Experiment gives unstrained GaAs (cubic, F-43m) a band gap of 1.42 eV (direct). GW (G0W0 from PBE) gives wurtzite GaAs in P6_3mc, hexagonal (+3.6% strain applied along the [0001] axis) a calculated band gap of 0.55 eV.

PBE+D3(BJ) gives Ca2ZnF6 in Immm, orthorhombic a calculated band gap of 5.27 eV.

GW (G0W0 from PBE) predicts that rock-salt KH has a calculated band gap of 5.95 eV.

MS2 gives HfSnS3Se in P3m1, trigonal a calculated band gap of 0.78 eV.

LDA gives NaAlSi2O6 jadeite a calculated band gap of 5.25 eV.

HSE06@PBE predicts that LaY3O6 in R3, rhombohedral ((0001) biaxial strain, ε = -1.5%) has a calculated band gap of 6.09 eV.

GGA-PBE gives ScAlN2 in C2/m a calculated band gap of 1.53 eV.

GW (G0W0 from PBE) predicts that Li2PtH4 in I4/mmm, tetragonal has a calculated band gap of 3.25 eV.

HSE06@PBE predicts that NaLiTaNbO6 in R3, rhombohedral ((0001) biaxial strain, ε = +1.5%) has a calculated band gap of 4.99 eV.

LDA gives SnSiO4 in I41md (+2.4% biaxial strain in the (001) plane) a calculated band gap of 2.28 eV.

GGA-PBEsol gives orthorhombic Li2NiO2 a calculated band gap of 0.55 eV.

GGA-PBEsol gives Hf3Ni2Si3 in Cmcm, orthorhombic ((010) plane strained biaxially by +1.6%, remaining dimensions unchanged) a calculated band gap of 0.00 eV.